Calculated properties

Calculations on a C atom (bonded to 3 H and C; one of 9 alike) of intact adsorbed Ga(tBu)3 on α-cristobalite SiO$_2$(101) slab with single (Q3) silanols at a coverage of 4.9 nm⁻² (coverage 0.61 per nm²) with HSE06 ΔSCF on r2SCAN+rVV10 geometries (remark: its lab check passed, but had no case like this) yield a BE(C 1s) relative to E$_{vac}$ of the surface prior to adsorption (single-line experimental calibration) of 289.40 eV.

Calculations on a C atom (in CH3; bonded to 3 H, and to Ti of the surface) of the adsorbed product of the step InMe3 → InMe2* + Me* on bare TiO$_2$ rutile (110) surface (coverage 0.87 per nm²) with HSE06 ΔSCF on r2SCAN+rVV10 geometries (remark: its lab check passed, but had no case like this; the product may have lower forms) yield a BE(C 1s) relative to E$_{vac}$ of the surface prior to adsorption (single-line experimental calibration) of 288.68 eV.

Calculations on a C atom (bonded to 2 H, and to 2 Ir of the surface) of intact adsorbed CH2 on bare Ir(111) (coverage 0.98 per nm²) with RPBE ΔSCF on r2SCAN+rVV10 geometries (remark: at best metastable, as a reacted form is lower) yield a BE(C 1s) relative to the Fermi edge with single-line experimental calibration of 283.09 eV.

Calculations on a C atom (bonded to 2 H, C and Zn; C-C 1.53 Å, C-Zn 1.92 Å) of intact adsorbed ZnEt2 on fluorinated ($\bar{1}$11) facet of m-HfO$_2$ (θ_F = 18.3 nm⁻²) (coverage 0.76 per nm²) with HSE06 ΔSCF on r2SCAN+rVV10 geometries (remark: its lab check passed, but had no case like this; the surface is metastable, as it has a lower form; a bond of the surface opens) yield a BE(C 1s) relative to E$_{vac}$ of the surface prior to adsorption (single-line experimental calibration) of 289.05 eV.

With r2SCAN ΔSCF on r2SCAN+rVV10 geometries, we obtain for a C atom (in C5H7O2; bonded to O and 2 C; one of 2 alike) of reacted acetylacetone (enol) (split into C5H7O2 (on Al) and H (on O)) on bare α-Al2O3(1-102) (coverage 0.82 per nm²) (remark: other products may be lower; less sure, as electrons probably drifted into a level that the hole pulls down) a BE(C 1s) relative to E$_{vac}$ of the surface prior to adsorption (single-line experimental calibration) of 292.30 eV.

With PBEsol ΔSCF on r2SCAN+rVV10 geometries, we obtain for a C atom (bonded to 3 H and Pt; one of 3 alike) of intact adsorbed Pt(MeCp)Me3 on clean Ge(100)-p(2×2) surface with asymmetric dimers (coverage 0.78 per nm²) (remark: its lab check passed, but had no case like this; partly dissociated, with a bond stretched by over 18%; at best metastable, as a reacted form is lower) a BE(C 1s) relative to E$_{vac}$ of the surface prior to adsorption (single-line experimental calibration) of 288.17 eV.